r2SCAN+rVV10 gives a neutral Mg atom on Ga's site in adsorbate-free GaN(101̄0) at an in-plane lattice strain of −3.0% (1.24 nm² cell) (remark: this method missed its lab check) a ΔE_seg from layer 6 to the surface layer, negative when the atom prefers the surface layer of -1.22 eV, a segregation energy from the sixth atomic layer to the second atomic layer, negative if favourable of 0.01 eV, a segregation energy from the sixth atomic layer to the third atomic layer, negative if favourable of -0.33 eV and a segregation energy from the sixth to the fourth atomic layer, negative if favourable of -0.05 eV.

rev-vdW-DF2//r2SCAN+rVV10 gives a neutral S atom on Si's site in (110) face of silicon capped with hydrogen atoms (1.25 nm² cell) (remark: r2SCAN+rVV10 missed its lab check; includes a rearrangement of the surface) a ΔE_seg from layer 6 to the surface layer, negative when the atom prefers the surface layer of -0.36 eV.